First-principles data

| Formula | System | Theory | Remark | Energy of the transition state with respect to the separated reactants [eV] | Activation energy from the adsorbed state [eV] |
|---|---|---|---|---|---|
| amorphous SiO2 with 4.1 OH per 100 Å² of surface | reaction [C4H12NSi]* + Ru(cymene)(chd) → [C4H12NSi]Ru(cymene)* + chd (Ru(cymene)(chd) = (1,3-cyclohexadiene)(p-cymene)ruthenium) at a full inhibitor layer of bis(dimethylamino)dimethylsilane (bound by SiMe2(NMe2)2 + H* → SiC4H12N* + C2H7N; 2.1 per nm²), less one molecule per cell,, 1.45 nm² cell | r2SCAN+rVV10 | not checked against measurements; from a constrained structure, not a true saddle; one patch of a glass that a learned potential made; the reference layer relaxed to a lower form; the slab has a lower form; the true top may be higher | 1.75 | 2.70 |